Computed values

With r²SCAN+D3(BJ), we obtain for a (100)-oriented SrBa2B2O6 surface [C2/m] (film 8.5 angstroms in thickness) a calculated smallest direct gap of 3.466 eV.
With DFT-PBEsol, we obtain for the (10-10) facet of NiGe (nickel germanide) [P6/mmm] (film 14.3 angstroms in thickness) a density of states within about 0.2 eV of the Fermi level of 0.646 states/eV per atom.
Calculations on the (10-10) surface of Nb2RhAl3 [P63/mmc] (4.5 Å film) with r²SCAN+SOC yield a surface energy of 2.13 J/m².
Calculations on a (111) slab of Ru3V (approximately 9 Å thick) with DFT (r2SCAN) yield a density of states within about 0.2 eV of the Fermi level of 0.951 states/eV per atom.
With hybrid DFT (HSE06), we obtain for eta-manganese(II) nitride (remark: not the ground state; doubtful: it includes the strain energy of another functional's geometry) a formation energy of -0.14 eV per atom. As measured, it has a formation enthalpy of -191.63 kJ/mol (298 K).
Calculations on a neutral iridium vacancy in AlCoIrHf [F-43m] (32 atoms per supercell) with DFT (r2SCAN) yield a density of states within about 0.4 eV of the Fermi level of 0.319 states/eV per atom, a spin polarisation near the Fermi level of 47.78 %, a net spin moment of the cell of 5.058 μB and a largest spin moment on one atom of 1.301 μB.
Calculations on AgHS [C2/m] with DFT (r2SCAN) yield a lattice constant a of 7.615 Å, a lattice constant b of 4.389 Å and a lattice constant c of 6.125 Å.
With rev-vdW-DF2, we obtain for a sheet of PtSSe [Pm] (1 layer) an electron affinity of 4.47 eV.